Crystal, Space group, System, Functional, Result
Ni2SbTi, Fm-3m, -, LDA (VWN), N(E) within ~0.2 eV of EF 0.559 states/eV per atom; mean carrier speed at the Fermi energy 3.903 10⁵ m/s
TaRhAl5, P4/mmm, -, SOGGA, N(E) within ~0.2 eV of EF 0.460 states/eV per atom; Hill-averaged shear modulus GH 69.89 GPa; E_Hill 179.6 GPa; C11 232.6 GPa; C12 72.53 GPa; C13 98.81 GPa
Pd3S, Cmcm, +1% biaxial strain in the (010) plane, r²SCAN-L, N(E) within ~0.2 eV of EF 0.408 states/eV per atom
Al2NiSc, Cmcm, +1.2% uniaxial strain along [100], r²SCAN, N(E) within ~0.2 eV of EF 0.411 states/eV per atom; strain energy Es 1.029 meV/atom; stress along the uniaxial loading direction (positive for tension) 1.781 GPa
BCo3Sn, Pm-3m, +1.5% shear strain between [001] and [110], LAK, N(E) within ~0.2 eV of EF 0.745 states/eV per atom; strain energy Es 0.484 meV/atom; τ 0.914 GPa
NiPt2Y, P4/mmm, -, LDA, N(E) within ~0.2 eV of EF 0.837 states/eV per atom; mean carrier speed at the Fermi energy 3.125 10⁵ m/s; spin polarization P close to the Fermi level -11.96 %; highest spin moment of any atom 0.127 Bohr magnetons
Al2Cu2Rh, P4/m, -0.5% biaxial strain in the (001) plane, PBEsol, N(E) within ~0.2 eV of EF 0.409 states/eV per atom
HfTiSi4, F222, -2.4% biaxial strain in the (001) plane, r²SCAN, N(E) within ~0.2 eV of EF 0.317 states/eV per atom; average in-plane stress (σxx + σyy)/2 (tensile > 0) -9.257 GPa
Fe2In3Y4, P2/m, -, LDA, N(E) within ~0.2 eV of EF 0.854 states/eV per atom; spin polarization P close to the Fermi level -21.58 %; highest spin moment of any atom 1.617 Bohr magnetons
tetragonal Mo2B, I4/mcm, +3% biaxial strain in the (100) plane, mBEEF, N(E) within ~0.2 eV of EF 0.614 states/eV per atom
Ir2LaZn2, I4/mmm, -, WC, N(E) within ~0.2 eV of EF 0.535 states/eV per atom
CuNi2Se4, C2/m, -, r²SCAN, N(E) within ~0.2 eV of EF 0.584 states/eV per atom